According to PET-MAD-S 1.6 (machine-learned potential), the (110) surface of Sc5GeTe4 [I4/m] (12.9 Å film) has a surface energy per unit area of 0.55 J/m^2.

At the DFT (PBEsol) level, TaAu3S4 [P-43m] shows a bulk modulus K of 42 GPa.

At the rMS-RPBEl level, CoPdHf3Si4 [Cm] (remark: doubtful: it includes the strain energy of another functional's geometry) shows an E_form of -0.71 eV per atom.

According to r2SCAN+D3(BJ)-ATM, niobium at the germanium position in pyrite-type GeN2 (1 in 16) has a computed largest energy gap near the Fermi level of 0.827 eV and a computed energy separation between the highest filled and lowest empty states of 0.709 eV.

At the DFT (PBEsol) level, a neutral Pd vacancy in ScPd2Ni [P4/mmm] (32-atom cell, from the pure elements) shows a formation energy of 2.02 eV.

At the DFT (r2SCAN) level, the (001) surface of CoPd2 [Immm] (4.0 Å film) shows a surface energy per unit area of 1.76 J/m^2.

At the DFT (r2SCAN) level, La7Ir3 [P63mc] shows a DOS within ~0.4 eV of EF of 1.021 states/eV per atom.

At the r2SCAN+rVV10 level, a 2D sheet of MnC2O6 [R-3] (4 layers) shows an electron affinity χ of 5.73 eV.